Simulation summary

gaseous GeCl2(OtBu), name: (tert-butoxo)dichlorogermanium by G0W0@ωB97X-D3(BJ)//ωB97X-D3(BJ) (remark: not checked against measurements) -> ionization energy of occupied level 7, counted from the highest, degenerate levels grouped 12.0 eV, ionization energy of occupied level 8, counted from the highest, degenerate levels grouped 12.2 eV, ionization energy of occupied level 9, counted from the highest, degenerate levels grouped 12.4 eV, ionization energy of occupied level 10, counted from the highest, degenerate levels grouped 12.7 eV, ionization energy of occupied level 11, counted from the highest, degenerate levels grouped 13.0 eV, ionization energy of occupied level 12, counted from the highest, degenerate levels grouped 13.4 eV
gaseous InMe(OtBu), name: (tert-butoxo)(methyl)indium by G0W0@ωB97X-D3(BJ)//ωB97X-D3(BJ) (remark: not checked against measurements) -> ionization energy of occupied level 7, counted from the highest, degenerate levels grouped 12.1 eV, ionization energy of occupied level 8, counted from the highest, degenerate levels grouped 12.9 eV, ionization energy of occupied level 9, counted from the highest, degenerate levels grouped 13.0 eV, ionization energy of occupied level 10, counted from the highest, degenerate levels grouped 13.8 eV, ionization energy of occupied level 11, counted from the highest, degenerate levels grouped 14.0 eV, ionization energy of occupied level 12, counted from the highest, degenerate levels grouped 15.1 eV
gaseous SiMe(NH2)3, name: triamino(methyl)silane by G0W0@ωB97X-D3(BJ)//ωB97X-D3(BJ) -> ionization energy of occupied level 7, counted from the highest, degenerate levels grouped 14.2 eV, ionization energy of occupied level 8, counted from the highest, degenerate levels grouped 14.5 eV, ionization energy of occupied level 9, counted from the highest, degenerate levels grouped 16.2 eV, ionization energy of occupied level 10, counted from the highest, degenerate levels grouped 16.6 eV, ionization energy of occupied level 11, counted from the highest, degenerate levels grouped 17.4 eV
gaseous SnCl, name: tin monochloride by G0W0@ωB97X-D3(BJ)//ωB97X-D3(BJ) (remark: not checked against measurements) -> ionization energy of occupied level 7, counted from the highest, degenerate levels grouped 15.4 eV, ionization energy of occupied level 8, counted from the highest, degenerate levels grouped 24.3 eV
gaseous IrF6, name: iridium hexafluoride by G0W0@ωB97X-D3(BJ)//ωB97X-D3(BJ) (remark: not checked against measurements) -> ionization energy of occupied level 7, counted from the highest, degenerate levels grouped 18.8 eV, ionization energy of occupied level 8, counted from the highest, degenerate levels grouped 19.0 eV, ionization energy of occupied level 9, counted from the highest, degenerate levels grouped 20.1 eV, ionization energy of occupied level 10, counted from the highest, degenerate levels grouped 20.3 eV, ionization energy of occupied level 11, counted from the highest, degenerate levels grouped 20.6 eV, ionization energy of occupied level 12, counted from the highest, degenerate levels grouped 37.5 eV
gaseous BHI2, name: diiodoborane by G0W0@ωB97X-D3(BJ)//ωB97X-D3(BJ) (remark: not checked against measurements) -> ionization energy of occupied level 7, counted from the highest, degenerate levels grouped 21.4 eV, ionization energy of occupied level 8, counted from the highest, degenerate levels grouped 22.3 eV
gaseous As(SMe)3, name: tris(methanethiolato)arsine by G0W0@ωB97X-D3(BJ)//ωB97X-D3(BJ) -> ionization energy of occupied level 7, counted from the highest, degenerate levels grouped 12.2 eV, ionization energy of occupied level 8, counted from the highest, degenerate levels grouped 12.5 eV, ionization energy of occupied level 9, counted from the highest, degenerate levels grouped 13.7 eV, ionization energy of occupied level 10, counted from the highest, degenerate levels grouped 14.7 eV, ionization energy of occupied level 11, counted from the highest, degenerate levels grouped 15.2 eV, ionization energy of occupied level 12, counted from the highest, degenerate levels grouped 17.3 eV
gaseous InMe(OiPr), name: isopropoxo(methyl)indium by G0W0@ωB97X-D3(BJ)//ωB97X-D3(BJ) (remark: not checked against measurements) -> ionization energy of occupied level 7, counted from the highest, degenerate levels grouped 12.5 eV, ionization energy of occupied level 8, counted from the highest, degenerate levels grouped 13.5 eV, ionization energy of occupied level 9, counted from the highest, degenerate levels grouped 13.7 eV, ionization energy of occupied level 10, counted from the highest, degenerate levels grouped 14.0 eV, ionization energy of occupied level 11, counted from the highest, degenerate levels grouped 14.4 eV, ionization energy of occupied level 12, counted from the highest, degenerate levels grouped 15.0 eV
gaseous Zn(OSiH3), name: (siloxo)zinc by G0W0@ωB97X-D3(BJ)//ωB97X-D3(BJ) (remark: not checked against measurements) -> ionization energy of occupied level 7, counted from the highest, degenerate levels grouped 14.0 eV, ionization energy of occupied level 8, counted from the highest, degenerate levels grouped 17.0 eV, ionization energy of occupied level 9, counted from the highest, degenerate levels grouped 17.9 eV, ionization energy of occupied level 10, counted from the highest, degenerate levels grouped 18.4 eV, ionization energy of occupied level 11, counted from the highest, degenerate levels grouped 29.0 eV
gaseous Si(NEt2)2, name: bis(diethylamido)silicon by G0W0@ωB97X-D3(BJ)//ωB97X-D3(BJ) -> ionization energy of occupied level 7, counted from the highest, degenerate levels grouped 12.8 eV, ionization energy of occupied level 8, counted from the highest, degenerate levels grouped 13.0 eV, ionization energy of occupied level 9, counted from the highest, degenerate levels grouped 13.1 eV, ionization energy of occupied level 10, counted from the highest, degenerate levels grouped 13.5 eV, ionization energy of occupied level 11, counted from the highest, degenerate levels grouped 13.9 eV, ionization energy of occupied level 12, counted from the highest, degenerate levels grouped 14.2 eV
gaseous Ir(C5Me5)(C2H4), name: (ethylene)(pentamethylcyclopentadienyl)iridium by G0W0@ωB97X-D3(BJ)//ωB97X-D3(BJ) (remark: not checked against measurements) -> ionization energy of occupied level 7, counted from the highest, degenerate levels grouped 11.8 eV, ionization energy of occupied level 8, counted from the highest, degenerate levels grouped 11.9 eV, ionization energy of occupied level 9, counted from the highest, degenerate levels grouped 12.1 eV, ionization energy of occupied level 10, counted from the highest, degenerate levels grouped 12.9 eV, ionization energy of occupied level 11, counted from the highest, degenerate levels grouped 13.3 eV, ionization energy of occupied level 12, counted from the highest, degenerate levels grouped 13.4 eV
gaseous MnBr(CO)2, name: bromodicarbonylmanganese by G0W0@ωB97X-D3(BJ)//ωB97X-D3(BJ) (remark: not checked against measurements) -> ionization energy of occupied level 7, counted from the highest, degenerate levels grouped 10.8 eV, ionization energy of occupied level 8, counted from the highest, degenerate levels grouped 11.2 eV, ionization energy of occupied level 9, counted from the highest, degenerate levels grouped 11.5 eV, ionization energy of occupied level 10, counted from the highest, degenerate levels grouped 11.6 eV, ionization energy of occupied level 11, counted from the highest, degenerate levels grouped 11.7 eV, ionization energy of occupied level 12, counted from the highest, degenerate levels grouped 15.4 eV
gaseous Ru(CO)3(PH3), name: tricarbonyl(phosphine)ruthenium by G0W0@ωB97X-D3(BJ)//ωB97X-D3(BJ) (remark: not checked against measurements) -> ionization energy of occupied level 7, counted from the highest, degenerate levels grouped 14.7 eV, ionization energy of occupied level 8, counted from the highest, degenerate levels grouped 14.8 eV, ionization energy of occupied level 9, counted from the highest, degenerate levels grouped 15.2 eV, ionization energy of occupied level 10, counted from the highest, degenerate levels grouped 15.6 eV, ionization energy of occupied level 11, counted from the highest, degenerate levels grouped 15.9 eV, ionization energy of occupied level 12, counted from the highest, degenerate levels grouped 18.4 eV
gaseous Hf(NH2), name: amidohafnium by G0W0@ωB97X-D3(BJ)//ωB97X-D3(BJ) (remark: not checked against measurements) -> ionization energy of occupied level 7, counted from the highest, degenerate levels grouped 25.9 eV, ionization energy of occupied level 8, counted from the highest, degenerate levels grouped 39.9 eV
gaseous SeBr3, name: selenium tribromide by G0W0@ωB97X-D3(BJ)//ωB97X-D3(BJ) (remark: not checked against measurements) -> ionization energy of occupied level 7, counted from the highest, degenerate levels grouped 11.9 eV, ionization energy of occupied level 8, counted from the highest, degenerate levels grouped 12.9 eV, ionization energy of occupied level 9, counted from the highest, degenerate levels grouped 13.5 eV, ionization energy of occupied level 10, counted from the highest, degenerate levels grouped 14.2 eV, ionization energy of occupied level 11, counted from the highest, degenerate levels grouped 14.5 eV, ionization energy of occupied level 12, counted from the highest, degenerate levels grouped 21.3 eV
gaseous GeMe2Br2, name: dibromodimethylgermane by G0W0@ωB97X-D3(BJ)//ωB97X-D3(BJ) -> ionization energy of occupied level 7, counted from the highest, degenerate levels grouped 15.2 eV, ionization energy of occupied level 8, counted from the highest, degenerate levels grouped 17.0 eV